Calculated properties

BiCuPdSe3 in P212121, Pd on Cu's site by r²SCAN with HSE06 band edges → unpaired-electron count n_unp at a net charge of +1 2, unpaired-electron count n_unp at a net charge of 0 1, unpaired-electron count n_unp at a net charge of -1 0.00
chalcopyrite AGSe, Ga-on-Se antisite defect (Ga_Se) by r²SCAN with HSE06 band edges (remark: further charges may be stable) → unpaired-electron count n_unp at a net charge of +3 0.00, unpaired-electron count n_unp at a net charge of +1 0.00, unpaired-electron count n_unp at a net charge of 0 1, unpaired-electron count n_unp at a net charge of -1 0.00
NaPO3 (sodium metaphosphate) in P-1, No. 2, H in an interstitial position (H_i) by r²SCAN with HSE06 band edges → unpaired-electron count n_unp at a net charge of +1 0.00, unpaired-electron count n_unp at a net charge of 0 1, unpaired-electron count n_unp at a net charge of -1 0.00
Cd3BeTe4 in I-42m, No. 121, Li atom occupying a Be lattice site (Li_Be) by r²SCAN+rVV10 with HSE06 band edges → unpaired-electron count n_unp at a net charge of 0 1, unpaired-electron count n_unp at a net charge of -1 0.00
K2Ca6Si4O15 in P2/c, No. 13, La atom occupying a Ca lattice site (La_Ca), site 4g at 0.49 0.23 0.42 by r²SCAN with HSE06 band edges (remark: further charges may be stable) → unpaired-electron count n_unp at a net charge of +1 0.00, unpaired-electron count n_unp at a net charge of 0 1
K2CdO2 in Pbcn, No. 60, N atom occupying an O lattice site (N_O) by r²SCAN with HSE06 band edges → unpaired-electron count n_unp at a net charge of +1 2, unpaired-electron count n_unp at a net charge of 0 1, unpaired-electron count n_unp at a net charge of -1 0.00
Mg2PN3 in Cmc21, Si on N's site, site 8b at 0.14 0.2 0.55 by r²SCAN with HSE06 band edges → unpaired-electron count n_unp at a net charge of +3 0.00, unpaired-electron count n_unp at a net charge of +2 1, unpaired-electron count n_unp at a net charge of +1 0.00, unpaired-electron count n_unp at a net charge of 0 1, unpaired-electron count n_unp at a net charge of -1 0.00
Ta3N5 in Cmcm, interstitial N by r²SCAN with HSE06 band edges → unpaired-electron count n_unp at a net charge of +1 0.00, unpaired-electron count n_unp at a net charge of 0 1, unpaired-electron count n_unp at a net charge of -1 0.00, unpaired-electron count n_unp at a net charge of -3 0.00
perovskite lanthanum lutetium oxide, O vacancy defect (Vac_O), site 4c at 0.45 0.25 0.62 by r²SCAN with HSE06 band edges (remark: further charges may be stable) → unpaired-electron count n_unp at a net charge of +2 0.00, unpaired-electron count n_unp at a net charge of +1 1, unpaired-electron count n_unp at a net charge of 0 0.00, unpaired-electron count n_unp at a net charge of -2 2
CuPdSbS3 in P212121, Te on Sb's site by r²SCAN with HSE06 band edges → unpaired-electron count n_unp at a net charge of +1 0.00, unpaired-electron count n_unp at a net charge of 0 1, unpaired-electron count n_unp at a net charge of -1 0.00
Ag2CdO4 in I41/a, F on O's site by r²SCAN with HSE06 band edges (remark: further charges may be stable) → unpaired-electron count n_unp at a net charge of +1 0.00, unpaired-electron count n_unp at a net charge of 0 1
Li2HfO3 (lithium hafnate) in C2/c, No. 15, Cl atom occupying an O lattice site (Cl_O), site 8f at 0.23 0.42 0.51 by r²SCAN with HSE06 band edges → unpaired-electron count n_unp at a net charge of +1 0.00, unpaired-electron count n_unp at a net charge of 0 1
BaPr2Sc2O7 in P42/mnm, Ba vacancy by r²SCAN with HSE06 band edges (remark: further charges may be stable) → unpaired-electron count n_unp at a net charge of -1 1, unpaired-electron count n_unp at a net charge of -2 0.00
NaCaSiO3(OH) in P21, No. 4, Li atom occupying a Ca lattice site (Li_Ca) by r²SCAN with HSE06 band edges (remark: further charges may be stable) → unpaired-electron count n_unp at a net charge of 0 1, unpaired-electron count n_unp at a net charge of -1 0.00
cubic spinel zinc indate, Zn-on-In antisite defect (Zn_In) by r²SCAN with HSE06 band edges → unpaired-electron count n_unp at a net charge of +1 2, unpaired-electron count n_unp at a net charge of 0 1, unpaired-electron count n_unp at a net charge of -1 0.00
Mg2ZnSe2S in Cmc21, No. 36, Mg vacancy defect (Vac_Mg) by r²SCAN with HSE06 band edges → unpaired-electron count n_unp at a net charge of +2 0.00, unpaired-electron count n_unp at a net charge of -1 1, unpaired-electron count n_unp at a net charge of -2 0.00
ordered Mg0.2Cd0.8S in I-4, No. 82, Li atom occupying a Mg lattice site (Li_Mg) by r²SCAN+rVV10 with HSE06 band edges → unpaired-electron count n_unp at a net charge of +1 0.00, unpaired-electron count n_unp at a net charge of 0 1, unpaired-electron count n_unp at a net charge of -1 0.00
pectolite (NaCa2Si3O8(OH)), Si vacancy defect (Vac_Si), site 2i at 0.15 0.55 0.78 by r²SCAN with HSE06 band edges → unpaired-electron count n_unp at a net charge of +2 0.00, unpaired-electron count n_unp at a net charge of +1 1, unpaired-electron count n_unp at a net charge of 0 0.00, unpaired-electron count n_unp at a net charge of -1 1, unpaired-electron count n_unp at a net charge of -2 0.00, unpaired-electron count n_unp at a net charge of -4 0.00
α-aluminum oxide in R-3c, No. 167, B in an interstitial position (B_i) by r²SCAN with HSE06 band edges (remark: further charges may be stable) → unpaired-electron count n_unp at a net charge of +3 0.00, unpaired-electron count n_unp at a net charge of +2 1, unpaired-electron count n_unp at a net charge of +1 0.00
chalcopyrite zinc silicon arsenide, Si vacancy defect (Vac_Si) by r²SCAN with HSE06 band edges (remark: further charges may be stable) → unpaired-electron count n_unp at a net charge of +2 0.00, unpaired-electron count n_unp at a net charge of +1 1, unpaired-electron count n_unp at a net charge of 0 0.00, unpaired-electron count n_unp at a net charge of -2 2, unpaired-electron count n_unp at a net charge of -3 1, unpaired-electron count n_unp at a net charge of -4 0.00
M-fergusonite lutetium niobate, interstitial Nb (Nb_i) by r²SCAN with HSE06 band edges → unpaired-electron count n_unp at a net charge of -1 0.00
SrTaF7 in P21/m, No. 11, Li atom occupying a Sr lattice site (Li_Sr) by r²SCAN with HSE06 band edges (remark: further charges may be stable) → unpaired-electron count n_unp at a net charge of 0 1, unpaired-electron count n_unp at a net charge of -1 0.00
La2Ti2SiO9 in C2/m, No. 12, Mg atom occupying a La lattice site (Mg_La), site 4i at 0.11 0 0.69 by r²SCAN with HSE06 band edges (remark: further charges may be stable) → unpaired-electron count n_unp at a net charge of 0 1, unpaired-electron count n_unp at a net charge of -1 0.00
ZnBe3Se4 in P-43m, No. 215, interstitial Be (Be_i) by r²SCAN with HSE06 band edges → unpaired-electron count n_unp at a net charge of +2 0.00, unpaired-electron count n_unp at a net charge of 0 0.00, unpaired-electron count n_unp at a net charge of -1 1, unpaired-electron count n_unp at a net charge of -2 0.00
Na2Ga2GeO6 in C2/m, V on Ga's site by r²SCAN with HSE06 band edges → unpaired-electron count n_unp at a net charge of +2 0.00, unpaired-electron count n_unp at a net charge of +1 1, unpaired-electron count n_unp at a net charge of 0 2, unpaired-electron count n_unp at a net charge of -1 3
Mg3MoN4 in Pmn21, No. 31, interstitial N (N_i) by r²SCAN with HSE06 band edges (remark: further charges may be stable) → unpaired-electron count n_unp at a net charge of +3 0.00, unpaired-electron count n_unp at a net charge of +2 1, unpaired-electron count n_unp at a net charge of +1 0.00, unpaired-electron count n_unp at a net charge of 0 1, unpaired-electron count n_unp at a net charge of -1 0.00, unpaired-electron count n_unp at a net charge of -3 0.00
Cu3P4S3Br3 in Pnma, No. 62, Te atom occupying a Br lattice site (Te_Br), site 8d at 0.2 0.05 0.84 by r²SCAN with HSE06 band edges → unpaired-electron count n_unp at a net charge of +1 0.00, unpaired-electron count n_unp at a net charge of 0 1, unpaired-electron count n_unp at a net charge of -1 0.00
Sr3P4 in Fdd2, No. 43, Ge atom occupying a P lattice site (Ge_P), site 16b at 0.08 0.5 1.0 by r²SCAN+rVV10 with HSE06 band edges → unpaired-electron count n_unp at a net charge of +1 0.00, unpaired-electron count n_unp at a net charge of 0 1, unpaired-electron count n_unp at a net charge of -1 0.00
NbRhGe in F-43m, No. 216, Rh vacancy defect (Vac_Rh) by r²SCAN with HSE06 band edges → unpaired-electron count n_unp at a net charge of +1 0.00, unpaired-electron count n_unp at a net charge of 0 1
Ca2SnO4 (calcium orthostannate) in Imma, No. 74, Cl atom occupying an O lattice site (Cl_O), site 8h at 0 0.04 0.25 by r²SCAN with HSE06 band edges → unpaired-electron count n_unp at a net charge of +1 0.00, unpaired-electron count n_unp at a net charge of 0 1, unpaired-electron count n_unp at a net charge of -1 0.00
Li3BN2 (lithium boron nitride) in P21/c, No. 14, C atom occupying a N lattice site (C_N), site 4e at 0.07 0.56 0.78 by r²SCAN with HSE06 band edges → unpaired-electron count n_unp at a net charge of +1 2, unpaired-electron count n_unp at a net charge of 0 1, unpaired-electron count n_unp at a net charge of -1 0.00
CsCdAsSe3 in P21/c, Li on Cd's site by r²SCAN+rVV10 with HSE06 band edges (remark: further charges may be stable) → unpaired-electron count n_unp at a net charge of 0 1, unpaired-electron count n_unp at a net charge of -1 0.00